First-principles data

| formula | space group | functional | volume-specific absorption cross-section σ$_{abs}$/V of a small sphere in H₂O (400–700 nm) [μm²/μm³] | volume-specific absorption cross-section σ$_{abs}$/V of a small sphere in H₂O (700–1350 nm) [μm²/μm³] |
|---|---|---|---|---|
| Ti2Rh2Cu2InAl | P-4m2 | r2SCAN | 13 | 4.1 |
| Ti$_2$V$_3$Co | R-3m, rhombohedral | r2SCAN | 12 | 2.8 |
| Sc$_5$Ir$_6$In | Immm, orthorhombic | r2SCAN | 20 | 4.3 |
| La$_2$MgSn | Fm-3m, cubic | r2SCAN | 15 | 5.9 |